DFT results

Calculations on a free-standing (011) slab of polar orthorhombic (Pca21) HfO2 with 8 cation layers (c as polar axis, positive polar surface functionalized with NH2⁻ and negative one with H⁺, areal density 1 per 37 Å² each) with r²SCAN+rVV10 (remark: not checked against measurements) yield a percentage change from bulk in the separation of cation layers 1 and 2 (labelled from the positively polarised face) of -22.7 %, a percentage change from bulk in the separation of cation layers 2 and 3 (labelled from the positively polarised face) of 11.0 %, a percentage change from bulk in the separation of cation layers 3 and 4 (labelled from the positively polarised face) of -3.2 %, a percentage change from bulk in the separation of cation layers 4 and 5 (labelled from the positively polarised face) of 2.5 %, a percentage change from bulk in the separation of cation layers 5 and 6 (labelled from the positively polarised face) of -2.3 % and a percentage change from bulk in the separation of cation layers 6 and 7 (labelled from the positively polarised face) of 4.7 %.